Computed values

* Mo1 O6 Sr3 (space group R-3, rhombohedral): r2SCAN modulus of rigidity 38 GPa, Young's modulus of elasticity 101 GPa
* B1 La1 O5 Si1 (space group P3<sub>1</sub>, trigonal): r2SCAN modulus of rigidity 68 GPa, Young's modulus of elasticity 178 GPa
* Hf15AuC8N8 (space group P1): r2SCAN modulus of rigidity 170 GPa, Young's modulus of elasticity 415 GPa
* Mn5Sn3 (space group P63/mcm): r2SCAN modulus of rigidity 32 GPa, Young's modulus of elasticity 82 GPa
* Al1 Ni1 Y1 (space group P-62m, hexagonal): r2SCAN modulus of rigidity 38 GPa, Young's modulus of elasticity 101 GPa
* Tb2In3Sn3 (space group Pmmm): r2SCAN+rVV10 modulus of rigidity 22 GPa, Young's modulus of elasticity 61 GPa
* Ru5 Y1 Zr4 (space group P4/mmm, tetragonal): r2SCAN modulus of rigidity 81 GPa, Young's modulus of elasticity 210 GPa
* Ag3 Li1 O2 (space group Ibam, orthorhombic): r2SCAN modulus of rigidity 21 GPa, Young's modulus of elasticity 59 GPa